{"compound": "K2TaNbS6", "space_group": "Pm", "method": "DFT (LDA)", "remark": "doubtful: it includes the strain energy of another functional's geometry", "energy of mixing from KNbS3 and KTaS3 in the R3m structure [meV/atom]": -0.422}
{"compound": "K4Ta3NbS12", "space_group": "R3m", "method": "PET-MAD-S 1.6 (machine-learned potential)", "remark": "doubtful: the cell and its end members may not have kept one structure", "energy of mixing from KNbS3 and KTaS3 in the R3m structure [meV/atom]": 0.307}